According to DFT-r2SCAN, La at the Zr position in zirconium tungstate (#31) (1 in every 4 substituted) has a substitution energy of 2.96 eV.
According to DFT-r2SCAN, Na3TeH (#221) has a calculated maximum bandgap in the neighbourhood of the Fermi energy of 3.380 eV and a calculated ε(lowest unoccupied) − ε(highest occupied) of 3.380 eV.
According to DFT-HSE06, a (11-20)-oriented surface of RbCoBiCl6 (#149) (10.0 Å thick) has a calculated electronic band gap of 3.74 eV.
At the rev-vdW-DF2 level, a nanosheet of carbon (#191) (number of layers: 1) shows a cleavage energy of 0.29 J m-2.
At the PET-OMat-S (machine-learned potential) level, a neutral Zn-on-Cu antisite in MnCu4ZnAl2 (P4/mmm) (32-atom cell, from the pure elements) shows an E_f of 0.34 eV.
According to DFT-r2SCAN, a neutral H vacancy defect in a sheet of VSe2H (supercell size: 48 atoms) has an E_vac − E_CBM of 5.02 eV.
According to HSE12s, a (101)-oriented surface of BaSr2In3 (#123) (7.7 Å thick) has an average DOS within approximately ±0.2 eV of the Fermi level of 0.503 states/eV per atom.
At the MACE-MPA-0 (machine-learned potential) level, Ga6Al2N7P (P3m1) shows an elastic tensor component C44 of 68.42 GPa, a Poisson's ratio ν_H in the Hill approximation of 0.258 and a Vickers hardness predicted by an empirical model of 12.24 GPa.
According to DFT-HSE06, the (010) surface of CaV2O6 (C2/c) (9.8 Å film) has a surface formation energy of 0.47 J m-2.
According to r2SCAN+SOC, a (101)-oriented surface of silver cadmium iodide (#121) (5.7 Å thick) (remark: doubtful: it includes the strain energy of another functional's geometry) has a surface formation energy of 0.10 J m-2.
At the rVV10 level, Ti substituting for As (6-fold site) in As2Se3 (C2/m) (8.33% Ti) (remark: doubtful: a missing or small moment may come from starting with too little spin, or none) shows a calculated ε(lowest unoccupied) − ε(highest occupied) of 0.000 eV.
At the mBEEF level, P substituting for C (next to 3 Hf and 3 Zr) in Hf2Zr3C2N3 (R3m) (1 in 8) (remark: doubtful: it includes the strain energy of another functional's geometry) shows a substitution energy of 1.35 eV.
At the DFT-r2SCAN level, ScSiSe3 (#148) shows a hole effective mass m_h* harmonically averaged over directions of 2.196 m_0.
At the HISS level, vanadium aluminum carbide MAX phase (#194) shows an average DOS within approximately ±0.4 eV of the Fermi level of 0.380 states/eV per atom.
According to optB88-vdW, a (001)-oriented surface of TiTaO4 (#13) (7.5 Å thick) has a surface formation energy of 1.69 J m-2.
According to DFT-r2SCAN, Co at the Zr position in barium zirconate (#140) (1 in every 6 substituted) has a lattice parameter along the a axis of 5.902 Å, a length of lattice vector c of 8.310 Å, a mean dopant–neighbour distance over the 6 closest atoms of 2.013 Å and a relative change in volume per atom of -2.658 %.
At the DFT-HSE06 level, a neutral Sb interstitial in Ta2Ir2AlSb (Fdd2) (24-atom cell, from the pure elements) (remark: doubtful: it includes the strain energy of another functional's geometry) shows an E_f of 3.56 eV.
According to DFT-r2SCAN, Mn on a lattice site in bcc niobium (1 in every 54 substituted) has a lattice parameter along the a axis of 3.295 Å, a mean dopant–neighbour distance over the 8 closest atoms of 2.755 Å and a relative change in volume per atom of -0.804 %.
At the DFT-HSE06 level, the (11-20) surface of PdAg (P-6m2) (5.6 Å film) (remark: doubtful: it includes the strain energy of another functional's geometry) shows a surface formation energy of 1.24 J m-2.
According to HISS, a (100)-oriented surface of RbSb (#19) (10.8 Å thick) has a valence band maximum below the vacuum level of 3.25 eV.
According to optB88-vdW, a neutral N vacancy defect (next to 1 In, 4 Sc and 1 Y) in YSc2InN4 (#12) (32-atom supercell, referenced to the pure elements) (remark: doubtful: it includes the strain energy of another functional's geometry) has an E_f of 3.58 eV.
According to DFT-HSE06, neutral interstitial Ba in Ba2Sr7 (#164) (36-atom host supercell, Ba-rich regime) (remark: doubtful: it includes the strain energy of another functional's geometry) has an E_f of 1.40 eV.
According to DFT-PBEsol, SrPF (#63) (remark: doubtful: it relaxed to a cell whose proportions differ from the given one's by over 8%) has an average DOS within approximately ±0.4 eV of the Fermi level of 0.148 states/eV per atom.
At the SCAN+rVV10 level, a neutral Sb antisite on the Lu site in double perovskite Ba2LuSbO6 (40-atom supercell, referenced to the pure elements) (remark: doubtful: it includes the strain energy of another functional's geometry) shows an E_f of 7.49 eV.